PBEsol + SOC + Landauer transport gives the fcc Ir(111) / 4 atomic planes of CsCl-type RuAl(110) / fcc Ir(111) junction (listed from the bottom up, matched at 15:8:15 surface cells, strained by up to 2.2%, close-packed rows parallel, the two leads twinned) (remark: the same calculation in r2SCAN missed its lab check on sharp joins of pure metals; an idealized interface) a specific resistance of 1.99 fΩ m², a mean electron reflection probability of 78.1 % and a Landauer conductance per area of 0.3925 ×10¹⁵ S/m². r²SCAN + Landauer transport gives the Σ77 (645)[11-2] symmetric tilt grain boundary in CsCl-type RhAl (remark: this method missed its lab check on pure metals' clean boundaries; may not be converged) a specific resistance of 3.04 fΩ m², a mean electron reflection probability of 56.1 % and a Landauer conductance per area of 0.1845 ×10¹⁵ S/m².